Crystal  Symmetry  Case  Method  Result
hafnon (HfSiO4)  -  H_i defect  HSE06  net spin magnetic moment ms at defect charge +1 0 Bohr magnetons; net spin magnetic moment ms at defect charge -1 0 Bohr magnetons
PaSe2S  P21/m  -  r2SCAN+rVV10  E_exfol 22.1 meV Å⁻²; layer exfoliation energy (ΔE_exf) 59 meV/atom; density of states D(EF) of the free-standing layer 0.65 per eV per atom; monolayer work function 5.24 eV; single-layer total magnetization 0.27 μB per formula unit
TmPtP  P-6m2  (0001) slab, half a layer of Tm termination above PtP  r2SCAN  average surface stress (fxx + fyy)/2 (positive in tension) -0.9 N/m
Ag2ZnSnTe4  I-4  interstitial H  r2SCAN+rVV10 with HSE06 band edges  charge-state transition level (1+/1-) referenced to the VBM 0.60 eV; charge-state transition level (1+/1-) under the CBM 0.28 eV